We ran GGA-PBEsol on the fcc rhodium (111) junction containing 7.1 hydrogen atoms per square nanometre at the interface (aligned leads with parallel close-packed rows, layers given bottom to top) (remark: the same calculation in r2SCAN missed its lab check; an idealized interface) and found that its work of separation along the weakest cleavage plane is 3.98 J/m2.
When Y on the Zr sublattice at the 180° domain boundary on (010) in polar orthorhombic ZrO2 (Pca2_1, No. 29) (tetragonal mode in antiphase across the wall, in-register polar layers (Pbca-like), -1 charge state, defect position (0, 0, 0) in nonpolar parent cell units, one defect every 54 Å² of wall) is calculated with LDA on r2SCAN+rVV10 geometries (remark: not checked against measurements; uncorrected for its images' field, which can attract the wall), the E_bind (defect–wall, positive when attractive) is 0.036 eV and the absolute difference in defect energy between the two domains is 0.000 eV.